DFT-r2SCAN gives YIn₂AlO₆ (No. 146) (uniaxially strained by +1.6% along [0001]) a mean lateral strain ε_lat of -0.386 %. DFT (LDA) predicts that Li₇TaO₆ (No. 146) (uniaxially strained by -0.5% along [0001]) has a mean lateral strain ε_lat of 0.153 %. DFT-PBE predicts that TiNiAl₂ (No. 139) (uniaxially strained by +1.5% along [001]) has a mean lateral strain ε_lat of -0.735 %. DFT-PBE predicts that ordered Ga₀.₅Al₀.₅P (No. 160) (uniaxially strained by -1.5% along [1-100]) has a mean lateral strain ε_lat of 0.354 %.